Calculated properties

Calculations on substitutionally Ce-doped Zn2SnO4 (P4122) (12.5% of Zn sites, 3.1×10²¹ cm⁻³) (ordered array of neutral impurities, 4 nearest-neighbor O, pure host's r2SCAN lattice, spin-orbit coupling neglected) with LAK on r2SCAN geometries (remark: not checked against measurements) yield a mean energy of the third-lowest majority-spin Ce f level in the conduction band (above the valence band edge) of 5.28 eV, a bottom of the third-lowest majority-spin Ce f level in the conduction band (above the valence band edge) of 4.47 eV, a top of the third-lowest majority-spin Ce f level in the conduction band (above the valence band edge) of 6.28 eV, a filling of the third-lowest majority-spin Ce f level in the conduction band of 0.0 % and a share on Ce of the third-lowest majority-spin Ce f level in the conduction band of 84 %.